Computed values

| Compound | System | Method | Remark | Outward normal displacement Δz of H2O at 13.3 fs [Å] | Outward normal displacement Δz of H2O at 28.3 fs [Å] | Outward normal displacement Δz of H2O at 47.8 fs [Å] | Outward normal displacement Δz of H2O at 70.3 fs [Å] | Outward normal displacement Δz of H2O at 97.3 fs [Å] |
|---|---|---|---|---|---|---|---|---|
| hydroxylated monoclinic HfO2(-111), with 2.3 terminal OH and 2.3 bridging OH per nm², then modified (added HCl: 0.8 per nm²) | recoil ejection of H2O from the surface, kick along the outward normal to the group H2O as a whole, which has 1 O-Hf bond to the surface and whose O lies 0.59 Å below the highest atom, 1.31 nm² cell at 0 K, one trajectory after a recoil of 1.709 eV | r2SCAN molecular dynamics | may be off, as the trajectory didn't conserve energy well | 0.53 | 1.02 | 1.53 | 2.01 | 2.52 |